Task: estimate the strained cells' levels (r2SCAN, without spin-orbit coupling) result for SnGeTe2 [R3m] (temperature: 600, bands: hse06, carriers: electrons, doping: 19).
Answer: electrons' deformation potential 2.8 eV

Q: What does r2SCAN+U give for Na₂VO₂F [C2/m, No. 12]?
A: The bulk modulus is 103 GPa.

Task: estimate the r2SCAN+rVV10 result for Ba₂Sr₂AsPH₂ [P2₁, No. 4].
Answer: density 4.34 g/cm³, energy above competing phases 10 meV/atom and cohesive energy 3.55 eV/atom

Task: estimate the DFT (r2SCAN) result for ZnW₆O₁₂ [R-3, No. 148].
Answer: density 9.92 g/cm³, energy above competing phases 63 meV/atom and cohesive energy 6.33 eV/atom